Calculated properties

1. largely disordered Ba₃Ru/a-ZrO₂ stack, with 7 interfacial O atoms per nm²: r²SCAN (remark: a learned potential made the glass) work function of the parted electrode 2.587 eV
2. crystalline CrW/a-Al₂O₃ stack, with 7 interfacial O atoms per nm²: r²SCAN (remark: a learned potential made the glass) work function of the parted electrode 5.246 eV, unrelaxed work of separation 1.456 J/m²
3. crystalline VN/a-HfO₂ stack: r²SCAN (remark: a learned potential made the glass) work function of the parted electrode 3.370 eV, unrelaxed work of separation 1.685 J/m²
4. Pd₃Mo/a-ZrO₂ stack: r²SCAN (remark: a learned potential made the glass) work function of the parted electrode 4.629 eV, unrelaxed work of separation 1.313 J/m²
5. crystalline TiN/a-Al₂O₃ stack, with 2 interfacial O atoms per nm²: r²SCAN (remark: a learned potential made the glass) work function of the parted electrode 4.611 eV, unrelaxed work of separation 2.826 J/m²
6. crystalline WYN₂/a-Al₂O₃ stack: r²SCAN (remark: a learned potential made the glass) work function of the parted electrode 2.929 eV, unrelaxed work of separation 2.147 J/m²
7. WZr/a-ZrO₂ stack: r²SCAN (remark: a learned potential made the glass) work function of the parted electrode 3.494 eV, unrelaxed work of separation 3.665 J/m²
8. crystalline Ir₃Ni/a-HfO₂ stack, with 4.5 interfacial O atoms per nm²: r²SCAN (remark: a learned potential made the glass) work function of the parted electrode 6.158 eV, unrelaxed work of separation 1.679 J/m²
9. largely disordered Al₃Ir/a-Al₂O₃ stack, with 7 interfacial O atoms per nm²: r²SCAN (remark: a learned potential made the glass) work function of the parted electrode 4.419 eV
10. BaRu/a-Al₂O₃ stack: r²SCAN (remark: a learned potential made the glass) work function of the parted electrode 2.244 eV, unrelaxed work of separation 1.715 J/m²
11. Pt3Mg on amorphous Al2O3: r²SCAN (remark: a learned potential made the glass) work function of the parted electrode 3.840 eV, unrelaxed work of separation 1.803 J/m²
12. crystalline Zr₃TaN₄/a-ZrO₂ stack, with 4.5 interfacial O atoms per nm²: r²SCAN (remark: a learned potential made the glass) work function of the parted electrode 5.613 eV
13. largely disordered La/a-HfO₂ stack, with 7 interfacial O atoms per nm²: r²SCAN (remark: a learned potential made the glass) work function of the parted electrode 2.793 eV
14. Ga3Be on amorphous Al2O3: r²SCAN (remark: a learned potential made the glass) work function of the parted electrode 4.136 eV, unrelaxed work of separation 1.176 J/m²
15. crystalline MoYN₂/a-Al₂O₃ stack, with 4.5 interfacial O atoms per nm²: r²SCAN (remark: a learned potential made the glass) work function of the parted electrode 4.043 eV
16. Pt3Lu on amorphous HfO2: r²SCAN (remark: a learned potential made the glass) work function of the parted electrode 3.853 eV, unrelaxed work of separation 2.335 J/m²
17. Co3Mg on amorphous HfSiO4: r²SCAN (remark: a learned potential made the glass) work function of the parted electrode 3.363 eV, unrelaxed work of separation 1.551 J/m²
18. largely disordered CaZr/a-HfO₂ stack: r²SCAN (remark: a learned potential made the glass) work function of the parted electrode 2.916 eV, unrelaxed work of separation 3.817 J/m²
19. crystalline AgIr on amorphous ZrO2 with 4.5 O/nm² between them: r²SCAN (remark: a learned potential made the glass) work function of the parted electrode 5.630 eV, unrelaxed work of separation 2.351 J/m²
20. Co₃In/a-Al₂O₃ stack: r²SCAN (remark: a learned potential made the glass) work function of the parted electrode 4.246 eV, unrelaxed work of separation 0.636 J/m²
21. Bi₃Hf/a-HfO₂ stack: r²SCAN (remark: a learned potential made the glass) work function of the parted electrode 3.909 eV, unrelaxed work of separation 1.182 J/m²
22. crystalline NbTaC2 on amorphous HfSiO4: r²SCAN (remark: a learned potential made the glass) work function of the parted electrode 3.642 eV, unrelaxed work of separation 1.284 J/m²
23. Mo₃Ir/a-HfO₂ stack: r²SCAN (remark: a learned potential made the glass) work function of the parted electrode 4.118 eV, unrelaxed work of separation 2.731 J/m²
24. largely disordered AlMg/a-HfSiO₄ stack, with 7 interfacial O atoms per nm²: r²SCAN (remark: a learned potential made the glass) work function of the parted electrode 3.402 eV
25. crystalline Al3V on amorphous HfO2 with 4.5 O/nm² between them: r²SCAN (remark: a learned potential made the glass) work function of the parted electrode 4.327 eV, unrelaxed work of separation 2.378 J/m²
26. crystalline TaTiN₂/a-Al₂O₃ stack, with 2 interfacial O atoms per nm²: r²SCAN (remark: a learned potential made the glass) work function of the parted electrode 4.442 eV, unrelaxed work of separation 2.607 J/m²
27. Ag₃Mg/a-ZrO₂ stack: r²SCAN (remark: a learned potential made the glass) work function of the parted electrode 3.548 eV, unrelaxed work of separation 1.422 J/m²
28. largely disordered Lu3Zn on amorphous Al2O3: r²SCAN (remark: a learned potential made the glass) work function of the parted electrode 3.105 eV, unrelaxed work of separation 4.257 J/m²
29. Zr3Mo on amorphous Al2O3: r²SCAN (remark: a learned potential made the glass) work function of the parted electrode 3.419 eV, unrelaxed work of separation 3.084 J/m²
30. crystalline Pt/a-Al₂O₃ stack, with 2 interfacial O atoms per nm²: r²SCAN (remark: a learned potential made the glass) work function of the parted electrode 5.984 eV, unrelaxed work of separation 1.211 J/m²
31. crystalline Mo₃VC₄/a-Al₂O₃ stack: r²SCAN (remark: a learned potential made the glass) work function of the parted electrode 4.224 eV, unrelaxed work of separation 0.841 J/m²
32. Fe₃Al/a-Al₂O₃ stack: r²SCAN (remark: a learned potential made the glass) work function of the parted electrode 4.209 eV, unrelaxed work of separation 2.016 J/m²